Computed values

With RPBE + harmonic transition-state theory on rescaled r²SCAN geometries and vibrations, we obtain for interstitial iodine (I_i) diffusion in TiAl3 (I4/mmm, #139) (at rest I takes a site of Al and pushes that atom out, in the slowest direction, nearly isotropic) (remark: not checked against measurements; the lowest interstitial has a host atom off its site, which may take a high barrier to reach; a lower, broken-up form of the interstitial isn't counted; the small cell strains the saddle, raising its energy; one saddle of the network is mostly a move of host atoms, with an assumed prefactor; a lower path may have been missed; most of the impurity would be trapped at vacancies, so a measured diffusivity would be lower; reaching this path from the most stable site may cost more) a log10 diffusivity (m²/s, T = 100 °C) of -35.4, a log10 diffusivity (m²/s, T = 400 °C) of -22.7, a log10 diffusivity (m²/s, T = 800 °C) of -16.8, an activation energy for diffusion from the Arrhenius slope at 400 °C of 2.11 eV and a log₁₀[D₀/(m² s⁻¹)] at 400 °C of -6.9.
Calculations on interstitial Pd in zinc-blende CdS (F-43m) (with the pure elements as reservoirs) with r²SCAN with HSE06 band edges (remark: a lower state may be missing; not checked against measurements) yield a formation energy with the Fermi level at midgap of 1.33 eV and a preferred defect charge q with the electron chemical potential at mid-gap of 0.00 e.